Calculated properties

r2SCAN+rVV10 gives Sn2Ru3Si [Cmmm] a cell volume per atom of 15.1 Å³ per atom. PET-OMAD-S (machine-learned potential) predicts that In2Zn2SrBa [Cm] has a cell volume per atom of 26.9 Å³ per atom. DFT-PBEsol predicts that Zr2HfK3Te6 [Cm] (remark: doubtful: it relaxed to a cell whose proportions differ from the given one's by over 8%) has a cell volume per atom of 30.1 Å³ per atom. DFT-r2SCAN predicts that Mg2CaP2O8 [P-3] has a cell volume per atom of 13.4 Å³ per atom.